Relaxed structures from a DFT study of Bi on As's site at the As core of the 90° Shockley partial in GaAs (F-43m)

They can include metastable forms and reference structures, such as a clean host or a free molecule. Learned potentials proposed many of the starting structures, and made any amorphous part.

The defect in the dipole's cell (As287BiGa288, charge -3, net moment 1 μB), relaxed in r2SCAN:
576
Lattice="19.6274 -19.6999 0.0151 21.968 19.6999 -0.0305 0 0 16.0337" pbc="T T T"
As 20.425 -16.83 0.011
Ga 22.714 -15.996 0.012
As 22.618 -13.539 0.007
Ga 17.979 -12.724 0.008
As 10.976 -10.277 0.009
As 17.963 -10.262 0.007
Ga 20.285 -9.44 0.006
As 20.328 -6.983 0.009
As 27.194 -6.991 -0.003
Ga 15.704 -6.151 0.001
Ga 22.648 -6.151 0.008
Ga 29.499 -6.208 0.003
Ga 8.602 -6.119 0.012
As 29.55 -3.776 0.007
As 8.512 -3.661 0.016
As 15.835 -3.693 -0.001
As 22.768 -3.697 0.014
Ga 31.835 -2.984 0.009
Ga 3.822 -2.866 0.01
Ga 18.198 -2.88 0.008
Ga 25.091 -2.86 0.012
As 32.195 -0.592 0.019
As 18.535 -0.436 0.011
As 25.347 -0.408 0.018
As 38.134 -0.446 0.002
Ga 1.131 0.413 0.024
Ga 20.862 0.407 0.01
Ga 27.673 0.422 0.016
As 21.137 2.858 0.004
As 28.097 2.864 0.005
As 14.356 2.997 -0.009
Ga 30.5 3.647 -0.006
Ga 16.641 3.739 0
Ga 23.47 3.694 0.01
As 30.563 6.127 -0.007
As 16.713 6.172 -0.005
As 23.583 6.154 -0.001
Ga 32.918 6.918 -0.018
Ga 19.008 6.977 -0.008
Ga 25.913 6.975 0.003
As 19.033 9.421 -0.014
As 25.948 9.438 -0.008
Ga 14.446 10.165 -0.018
Ga 21.327 10.258 -0.015
Ga 28.274 10.261 -0.005
As 14.432 12.581 -0.019
As 21.291 12.712 -0.022
As 28.252 12.727 -0.015
Ga 23.591 13.541 -0.02
As 23.489 15.995 -0.027
Ga 18.854 16.798 -0.026
As 3.47 -0.414 0.079
Ga 7.917 0.401 0.058
Ga 13.884 0.616 0.275
Ga 11.641 0.612 1.309
Ga 12.181 -6.059 1.94
As 12.245 -3.574 1.852
Ga 31.03 0.322 1.911
As 10.964 2.934 1.896
Ga 8.698 7.02 1.944
As 16.958 -16.821 2.003
Ga 19.264 -15.992 2.012
As 19.163 -13.536 2.01
As 26.042 -13.501 1.988
Ga 14.453 -12.763 2.012
Ga 21.469 -12.714 2.009
As 14.462 -10.274 2.004
As 21.443 -10.258 2.009
As 28.3 -10.252 1.985
Ga 30.606 -9.495 1.998
Ga 9.818 -9.403 2.018
Ga 16.796 -9.442 2.014
Ga 23.746 -9.421 2.009
As 30.593 -7.076 2.003
As 16.843 -6.973 2.02
As 23.782 -6.972 2.011
As 9.833 -6.906 2.01
Ga 32.901 -6.368 1.998
Ga 19.183 -6.158 2.017
Ga 26.09 -6.147 2.004
As 32.873 -3.979 1.987
As 5.036 -3.667 2.022
As 19.312 -3.7 2.027
As 26.191 -3.699 2.013
Ga 35.133 -3.182 2.008
Ga 21.655 -2.864 2.024
Ga 28.506 -2.887 2.007
Ga 14.688 -2.817 1.982
As 21.941 -0.415 2.041
As 28.714 -0.435 2.03
Ga 17.497 0.397 2.038
Ga 24.289 0.423 2.049
Ga 39.3 0.428 1.964
As 31.664 2.75 1.982
As 4.235 2.874 2.001
As 17.714 2.854 2.004
As 24.612 2.873 2.019
Ga 34.118 3.515 1.989
Ga 20.018 3.684 2.011
Ga 26.984 3.677 2.035
Ga 6.487 3.759 1.962
Ga 13.207 3.821 1.968
As 34.092 6.04 1.985
As 20.131 6.139 1.998
As 27.074 6.149 2.011
As 13.268 6.239 1.995
Ga 29.426 6.946 2.019
Ga 15.578 6.973 2
Ga 22.439 6.979 2.001
As 15.589 9.402 1.999
As 22.478 9.438 1.992
As 29.459 9.435 2
Ga 17.881 10.221 1.991
Ga 24.791 10.272 1.994
As 17.85 12.661 1.984
As 24.769 12.733 1.988
Ga 20.126 13.518 1.982
Ga 27.086 13.571 1.992
As 20.027 15.972 1.971
Ga 22.3 16.815 1.974
As 21.989 19.273 1.979
Ga 7.355 -2.79 2.062
Bi 34.637 -0.568 2.086
As 15.205 -0.406 2.063
Ga 4.662 0.427 2.068
As 7.045 -0.335 2.204
As 11.753 -0.364 3.635
As 32.235 -0.643 3.783
Ga 11.195 -2.754 3.912
Ga 9.854 3.811 3.925
As 9.845 6.241 3.94
As 20.432 -16.82 4.019
Ga 22.724 -15.988 4.022
As 15.686 -13.526 4.013
As 22.622 -13.534 4.015
Ga 18.003 -12.709 4.016
Ga 24.914 -12.7 4.008
As 10.981 -10.275 4.016
As 17.979 -10.252 4.014
As 24.884 -10.25 4.009
Ga 13.301 -9.4 4.001
Ga 20.298 -9.433 4.014
Ga 27.182 -9.428 3.997
As 20.342 -6.979 4.015
As 27.203 -6.988 4.007
As 13.326 -6.907 3.981
Ga 29.507 -6.199 4.005
Ga 15.682 -6.118 4.022
Ga 22.659 -6.142 4.015
Ga 8.679 -6.006 4.02
As 29.543 -3.765 4.02
As 36.287 -3.835 4.032
As 15.779 -3.651 4.035
As 22.788 -3.692 4.019
As 8.707 -3.496 4.028
Ga 31.849 -3.043 3.978
Ga 3.797 -2.873 4.015
Ga 18.163 -2.861 4.028
Ga 25.112 -2.852 4.028
As 3.461 -0.417 4.019
As 25.426 -0.411 4.041
As 38.305 -0.428 4.003
Ga 1.141 0.424 4.001
Ga 14.05 0.392 4.05
As 28.148 2.822 4.036
As 14.278 2.866 3.957
As 21.143 2.861 4.016
As 35.447 2.871 4.011
As 7.57 3.003 3.992
Ga 30.571 3.558 4.029
Ga 16.578 3.668 4
Ga 23.476 3.701 4.02
Ga 37.757 3.719 3.985
As 16.685 6.12 3.999
As 30.596 6.069 4.023
As 23.591 6.165 4.005
Ga 18.985 6.945 3.999
Ga 32.933 6.922 3.992
Ga 12.138 7.026 3.998
Ga 25.922 6.995 4.006
As 12.133 9.449 3.998
As 19.021 9.394 3.992
As 25.969 9.465 3.997
Ga 14.447 10.199 4.006
Ga 21.315 10.244 3.994
Ga 28.303 10.304 3.995
As 14.433 12.621 4.006
As 21.285 12.7 3.986
As 28.311 12.789 3.99
Ga 16.721 13.436 4.011
Ga 23.581 13.534 3.988
As 23.473 15.988 3.982
Ga 18.884 16.8 3.981
As 18.497 -0.417 4.093
Ga 20.839 0.41 4.059
Ga 36.033 0.47 4.09
Ga 27.807 0.355 4.15
Ga 8.078 0.616 4.289
Ga 10.314 0.606 5.33
As 10.936 2.93 5.907
As 16.968 -16.825 6.03
Ga 19.271 -15.993 6.03
As 19.167 -13.534 6.024
As 26.046 -13.491 6.026
Ga 14.493 -12.719 6.018
Ga 21.473 -12.712 6.023
As 21.446 -10.255 6.02
As 14.481 -10.245 6.004
As 28.319 -10.238 5.998
Ga 9.817 -9.403 6.018
Ga 16.813 -9.431 6.017
Ga 23.749 -9.417 6.011
Ga 30.62 -9.446 6.013
As 16.858 -6.97 6.012
As 23.789 -6.968 6.018
As 30.622 -7.016 6.017
As 9.831 -6.908 6.022
Ga 32.927 -6.258 6.019
Ga 19.195 -6.157 6.018
Ga 12.177 -6.06 6.005
Ga 26.1 -6.141 6.014
As 32.904 -3.831 6.026
As 5.011 -3.694 6.011
As 19.326 -3.704 6.017
As 26.217 -3.698 6.023
As 12.23 -3.571 6.005
Ga 21.667 -2.868 6.022
Ga 35.136 -2.933 5.991
Ga 7.316 -2.809 6.012
Ga 28.511 -2.807 6.022
As 29.127 -0.464 6.028
As 34.964 -0.465 5.997
As 21.983 -0.422 6.034
Ga 24.315 0.42 6.032
Ga 39.376 0.426 6.014
As 31.891 2.75 6.025
As 4.229 2.884 6.017
As 17.686 2.851 6.013
As 24.622 2.875 6.018
Ga 13.228 3.717 5.97
Ga 20.004 3.675 6.011
Ga 26.991 3.691 6.015
Ga 34.216 3.655 6.021
Ga 6.493 3.767 6.02
As 20.123 6.133 6.005
As 34.14 6.131 6.004
As 13.254 6.166 5.988
As 27.074 6.16 6.007
Ga 15.559 6.946 6
Ga 8.711 7.023 5.96
Ga 22.432 6.973 6.004
Ga 29.426 6.954 6.003
As 15.586 9.381 6.001
As 22.473 9.432 5.998
As 29.458 9.441 5.998
Ga 17.885 10.193 6.002
Ga 24.785 10.263 5.997
As 17.87 12.628 6.001
As 24.759 12.721 5.991
Ga 20.137 13.517 5.994
Ga 27.073 13.553 5.986
As 20.042 15.973 5.988
Ga 22.317 16.821 5.995
As 22.072 19.286 6.013
Ga 14.641 -2.789 6.061
As 6.762 -0.398 6.093
Ga 32.591 0.336 6.051
Ga 4.483 0.421 6.058
Ga 17.309 0.408 6.086
As 14.917 -0.338 6.205
As 10.202 -0.386 7.638
Ga 10.82 -2.776 7.912
Ga 27.833 0.353 7.918
Ga 9.868 3.783 7.926
As 20.432 -16.823 8.042
Ga 22.72 -15.99 8.036
As 15.675 -13.54 8.027
As 22.625 -13.532 8.029
Ga 17.993 -12.715 8.03
Ga 24.906 -12.666 8.019
As 10.976 -10.263 8.028
As 17.972 -10.253 8.026
As 24.885 -10.224 8.018
Ga 13.309 -9.427 8.012
Ga 20.293 -9.433 8.024
Ga 27.189 -9.414 8.003
As 13.356 -6.951 7.989
As 20.336 -6.976 8.027
As 27.217 -6.973 8.016
Ga 29.523 -6.177 8.027
Ga 8.601 -6.117 8.027
Ga 15.705 -6.147 8.019
Ga 22.657 -6.145 8.023
As 36.275 -3.813 7.971
As 8.51 -3.658 8.032
As 15.834 -3.691 8.016
As 22.784 -3.692 8.029
As 29.57 -3.737 8.024
Ga 3.829 -2.863 8.034
Ga 18.197 -2.878 8.024
Ga 25.111 -2.851 8.017
As 18.53 -0.435 8.024
As 25.441 -0.411 8.022
As 38.286 -0.44 8.011
Ga 20.855 0.409 8.018
Ga 35.978 0.369 7.984
As 28.148 2.825 7.999
As 35.438 2.809 8.019
As 7.626 2.887 8.001
As 21.135 2.859 8.015
As 14.353 2.996 8.007
Ga 30.565 3.563 8.005
Ga 16.637 3.74 8.015
Ga 23.469 3.697 8.011
Ga 37.741 3.697 8.012
As 30.593 6.075 7.991
As 9.839 6.218 7.96
As 16.712 6.172 8.009
As 23.58 6.157 8.009
Ga 32.925 6.939 8.002
Ga 12.136 7.001 7.987
Ga 19.009 6.971 8.011
Ga 25.91 6.98 8.006
As 12.133 9.433 7.994
As 19.038 9.412 8.009
As 25.947 9.443 8.003
Ga 14.445 10.193 7.998
Ga 21.329 10.256 8.003
Ga 28.274 10.265 7.999
As 14.432 12.619 8.002
As 21.3 12.709 8
As 28.251 12.73 7.996
Ga 16.712 13.451 7.983
Ga 23.597 13.542 8.001
As 23.498 15.995 8
Ga 18.883 16.794 7.992
Ga 31.887 -3.032 8.093
As 3.495 -0.41 8.114
Ga 1.167 0.423 8.078
Ga 7.913 0.404 8.076
Ga 13.88 0.615 8.292
As 32.407 -0.637 8.392
Ga 11.639 0.613 9.326
As 34.68 -0.637 9.751
As 12.244 -3.572 9.869
As 10.963 2.935 9.912
As 16.966 -16.833 10.044
Ga 19.267 -15.992 10.045
As 19.162 -13.537 10.034
As 26.047 -13.495 10.008
Ga 14.451 -12.764 10.03
Ga 21.469 -12.712 10.031
As 14.462 -10.275 10.023
As 21.445 -10.257 10.027
As 28.309 -10.241 10.005
Ga 30.616 -9.477 10.017
Ga 9.814 -9.395 10.033
Ga 16.795 -9.443 10.031
Ga 23.749 -9.418 10.026
As 30.612 -7.052 10.027
As 16.843 -6.973 10.037
As 23.79 -6.968 10.027
As 9.832 -6.9 10.026
Ga 32.923 -6.34 10.043
Ga 19.183 -6.158 10.032
Ga 12.181 -6.056 9.958
Ga 26.1 -6.14 10.021
As 5.039 -3.668 10.045
As 19.313 -3.7 10.041
As 26.209 -3.69 10.025
Ga 35.125 -3.041 9.965
Ga 21.656 -2.863 10.03
Ga 28.528 -2.876 10.04
Ga 14.686 -2.817 9.999
As 21.945 -0.414 10.036
As 28.807 -0.427 10.03
Ga 24.296 0.423 10.01
Ga 39.309 0.415 10.033
As 4.24 2.876 10.024
As 17.713 2.853 10.018
As 24.612 2.874 10.012
Ga 34.116 3.539 10.005
Ga 20.018 3.682 10.023
Ga 26.984 3.678 9.997
Ga 6.492 3.764 9.982
Ga 13.207 3.822 9.984
As 20.132 6.137 10.015
As 34.088 6.055 10
As 13.268 6.24 10.009
As 27.072 6.15 10.004
Ga 29.423 6.948 9.994
Ga 8.704 7.029 9.963
Ga 15.579 6.974 10.011
Ga 22.44 6.979 10.014
As 15.59 9.404 10.007
As 22.48 9.438 10.01
As 29.457 9.438 9.997
Ga 17.882 10.221 10.006
Ga 24.792 10.271 10.009
As 17.854 12.661 9.996
As 24.772 12.732 10.008
Ga 20.13 13.515 10.001
Ga 27.088 13.571 10.008
As 20.032 15.965 9.997
Ga 22.304 16.812 10
As 21.997 19.27 10.021
As 32.903 -3.943 10.084
Ga 7.357 -2.79 10.082
As 15.203 -0.406 10.078
Ga 4.671 0.429 10.103
Ga 17.494 0.397 10.051
As 31.674 2.778 10.058
As 7.051 -0.334 10.228
Ga 31.146 0.349 10.22
As 11.754 -0.363 11.653
Ga 11.196 -2.753 11.931
Ga 35.671 0.297 11.921
Ga 9.856 3.808 11.943
As 20.437 -16.826 12.044
Ga 22.727 -15.99 12.044
As 15.647 -13.579 12.031
As 22.621 -13.536 12.034
Ga 17.971 -12.74 12.035
Ga 24.912 -12.701 12.026
As 10.975 -10.271 12.031
As 17.962 -10.276 12.03
As 24.883 -10.251 12.026
Ga 13.296 -9.402 12.018
Ga 20.284 -9.447 12.03
Ga 27.18 -9.429 12.015
As 20.334 -6.989 12.03
As 27.2 -6.989 12.025
As 13.324 -6.909 11.998
Ga 29.506 -6.205 12.032
Ga 15.68 -6.12 12.039
Ga 22.651 -6.148 12.028
Ga 8.68 -6.006 12.039
As 29.557 -3.77 12.044
As 36.255 -3.801 11.997
As 22.78 -3.696 12.03
As 8.709 -3.497 12.048
Ga 3.796 -2.876 12.038
Ga 18.163 -2.862 12.041
Ga 25.103 -2.857 12.027
As 3.454 -0.42 12.048
As 25.376 -0.407 12.026
As 38.102 -0.449 11.959
Ga 1.129 0.416 12.041
Ga 27.71 0.42 12.028
As 35.359 2.767 11.996
As 14.28 2.866 11.972
As 21.144 2.859 12.026
As 28.101 2.866 12.027
As 7.573 3.001 12.01
Ga 16.58 3.667 12.014
Ga 23.476 3.7 12.019
Ga 30.498 3.652 12.046
Ga 37.689 3.651 12.003
As 16.686 6.118 12.012
As 30.563 6.13 12.019
As 9.846 6.238 11.956
As 23.592 6.163 12.016
Ga 18.987 6.945 12.016
Ga 32.916 6.929 12.004
Ga 12.138 7.021 12.013
Ga 25.924 6.991 12.01
As 12.134 9.443 12.014
As 19.022 9.395 12.007
As 25.971 9.461 12.009
Ga 14.451 10.18 12.019
Ga 21.316 10.243 12.013
Ga 28.302 10.302 12.002
As 14.437 12.595 12.028
As 21.284 12.698 12.008
As 28.313 12.787 12.004
Ga 16.701 13.463 11.996
Ga 23.581 13.53 12.008
As 23.472 15.984 12.007
Ga 18.86 16.805 11.986
As 15.778 -3.653 12.051
Ga 31.846 -2.985 12.075
As 18.498 -0.418 12.104
Ga 14.053 0.392 12.067
Ga 20.84 0.409 12.059
As 32.246 -0.597 12.165
Ga 8.084 0.615 12.311
Ga 10.318 0.605 13.35
As 34.642 -0.604 13.911
As 10.94 2.929 13.924
As 16.94 -16.849 14.034
Ga 19.25 -16.01 14.04
As 19.15 -13.55 14.039
As 26.042 -13.498 14.042
Ga 14.44 -12.772 14.027
Ga 21.459 -12.723 14.037
As 14.458 -10.282 14.017
As 21.435 -10.265 14.035
As 28.309 -10.253 14.015
Ga 16.793 -9.454 14.031
Ga 30.61 -9.471 14.03
Ga 9.817 -9.404 14.037
Ga 23.739 -9.425 14.027
As 16.848 -6.987 14.027
As 23.776 -6.974 14.033
As 30.607 -7.049 14.036
As 9.832 -6.908 14.04
Ga 32.913 -6.314 14.04
Ga 19.185 -6.167 14.033
Ga 12.178 -6.06 14.022
Ga 26.086 -6.149 14.029
As 5.013 -3.701 14.029
As 19.318 -3.712 14.031
As 26.184 -3.699 14.038
As 12.233 -3.571 14.022
Ga 35.118 -2.988 14.001
Ga 21.66 -2.874 14.035
Ga 28.495 -2.886 14.043
Ga 7.317 -2.812 14.03
As 21.965 -0.426 14.043
Ga 24.284 0.43 14.033
Ga 39.218 0.385 13.998
As 31.635 2.745 14.037
As 4.233 2.879 14.034
As 17.691 2.852 14.029
As 24.6 2.879 14.032
Ga 34.066 3.527 13.996
Ga 13.231 3.716 13.987
Ga 20.011 3.673 14.027
Ga 26.957 3.702 14.032
Ga 6.495 3.762 14.037
As 34.076 6.047 14.002
As 20.126 6.132 14.022
As 13.256 6.163 14.003
As 27.065 6.167 14.024
Ga 15.563 6.936 14.015
Ga 8.706 7.012 13.976
Ga 22.438 6.968 14.021
Ga 29.408 6.982 14.021
As 15.589 9.368 14.016
As 22.475 9.427 14.016
As 29.451 9.459 14.016
Ga 17.879 10.205 14.009
Ga 24.789 10.255 14.014
As 17.852 12.646 13.996
As 24.76 12.714 14.009
Ga 20.122 13.522 14.007
Ga 27.074 13.545 14.004
As 20.016 15.979 14
Ga 22.293 16.821 14.007
As 21.97 19.278 14.011
As 32.896 -3.913 14.055
Ga 14.643 -2.788 14.078
As 6.764 -0.401 14.112
As 28.749 -0.438 14.05
Ga 31.109 0.274 14.087
Ga 4.487 0.416 14.076
Ga 17.317 0.408 14.102
As 14.922 -0.337 14.221
As 10.206 -0.388 15.655
Ga 35.773 0.397 15.812
Ga 10.822 -2.777 15.929
Ga 9.869 3.778 15.943
As 15.655 -13.551 16.036
Ga 24.899 -12.675 16.033
As 24.874 -10.235 16.033
Ga 13.305 -9.435 16.025
Ga 27.176 -9.429 16.018
As 13.355 -6.957 16.004
As 36.259 -3.835 15.995
As 35.382 2.829 15.983
As 7.627 2.882 16.017
Ga 37.71 3.687 16.001
As 9.837 6.211 15.977
Ga 12.135 6.99 16.004
As 12.13 9.418 16.011
Ga 16.704 13.435 15.998
